{"compound": "alpha-CdSO₄", "space_group": "#31", "system": "(001) plane strained biaxially by -1.5%", "method": "DFT-PBE", "total energy per atom referenced to zero strain [meV atom⁻¹]": 2.087, "average in-plane stress (tensile positive) [GPa]": -1.687}
{"compound": "TiMoRh3Co3", "space_group": "P4mm", "system": "-0.8% biaxial strain in the (001) plane", "method": "PET-OMat-S (machine-learned potential)", "total energy per atom referenced to zero strain [meV atom⁻¹]": 1.905, "average in-plane stress (tensile positive) [GPa]": -2.924}
{"compound": "trigonal ordered Ge₀.₉₃₇₅Si₀.₀₆₂₅", "space_group": "#156", "system": "(0001) plane strained biaxially by +2.4%", "method": "DFT-PBE", "remark": "doubtful", "total energy per atom referenced to zero strain [meV atom⁻¹]": 11.82}
{"compound": "rhombohedral ordered Ge₀.₉Si₀.₁", "space_group": "#160", "system": "(10-10) plane strained biaxially by +3%", "method": "PET-MAD-S 1.6 (machine-learned potential)", "total energy per atom referenced to zero strain [meV atom⁻¹]": 16.15, "average in-plane stress (tensile positive) [GPa]": 3.647}
{"compound": "orthorhombic SiC", "space_group": "#38", "system": "(001) plane strained biaxially by +3%", "method": "DFT-PBEsol", "total energy per atom referenced to zero strain [meV atom⁻¹]": 21.92, "average in-plane stress (tensile positive) [GPa]": 10.39}
{"compound": "tetragonal ordered Mg₀.₂₅Zn₀.₇₅O", "space_group": "#121", "system": "(100) plane strained biaxially by -1.5%", "method": "DFT-PBE", "total energy per atom referenced to zero strain [meV atom⁻¹]": 1.790, "average in-plane stress (tensile positive) [GPa]": -1.621}
{"compound": "WSeTe", "system": "two-dimensional (2D) nanosheet, strained +1.2% along both in-plane axes", "method": "PET-MAD-S 1.6 (machine-learned potential)", "total energy per atom referenced to zero strain [meV atom⁻¹]": 3.071, "mean normal membrane stress (tension positive) [N/m]": 1.179}
{"compound": "trigonal Y₃Sc₂GaN₆", "space_group": "#156", "system": "(11-20) plane strained biaxially by -0.8%", "method": "MACE-MPA-0 (machine-learned potential)", "total energy per atom referenced to zero strain [meV atom⁻¹]": 1.835, "average in-plane stress (tensile positive) [GPa]": -2.943}